Computed values

formula & symmetry & method & reflectance (450 nm) [%] & reflectance (550 nm) [%] & reflectance (633 nm) [%] & reflectance (650 nm) [%] \\
\hline
La2Pd5Au5 & Pmmm & r²SCAN & 59 & 60 & 61 & 61 \\
CaZrCu2 & P4/mmm & r²SCAN & 40 & 47 & 50 & 49 \\
YPd4Au2 & I4/mmm & r²SCAN & 49 & 54 & 57 & 57 \\
La3Sc & I4/mmm & r²SCAN & 69 & 71 & 71 & 71 \\
La2PtAu2 & C2/m & r²SCAN & 37 & 42 & 48 & 50 \\
MgGaSn2 & Cmmm & r²SCAN & 80 & 83 & 84 & 85 \\
Ag3Sn & Pm-3m & r²SCAN & 63 & 61 & 80 & 82 \\
Sr3Au4Zn4 & Immm & r²SCAN & 62 & 61 & 66 & 68 \\